Calculated properties

| crystal | theory | remark | dissociation energy at 0 K [eV] |
|---|---|---|---|
| gas-phase dissociation Sn(OMe)⁻ → Sn⁻ + OCH3 | ωB97M-V//ωB97X-D3(BJ) | not checked against measurements | 2.86 |
| gas-phase fragmentation of the TaOI⁻ anion to TaO⁻ and atomic iodine | ωB97M-V//ωB97X-D3(BJ) | not checked against measurements | 3.95 |